Formula & System & Functional & Remark & Result \\
\hline
magnesium on the gallium site with added hydrogen near the interface of a-Al2O3 on a-InGaZnO4 & in the amorphous InGaZnO4, 2.3 Å away from interface 1 & TASK & one site in one model; shallow levels aren't counted & lowest-formation-energy charge state across the whole amorphous InGaZnO4 band gap 0.00 e \\
crystalline InGaZnO4 (R3m) at a substitutional Sn doping level of 3.1×10²¹/cm³ (Zn-site fraction 25%) & crystalline, separate Ga and Zn layers, periodic dopants (q = 0), undoped r2SCAN cell, w/o SOC & LAK on r2SCAN geometries & not checked against measurements; the conduction band edge is ill-defined & doping-induced shift of the lowest level of the split conduction band edge -0.743 eV; spectral weight of the lowest level formed by splitting of the conduction band edge Ec 80 %; ΔE of the second-lowest split CBM level (doped minus undoped) 1.717 eV; spectral weight of the first excited sublevel of the split conduction band minimum (CBM) 19 % \\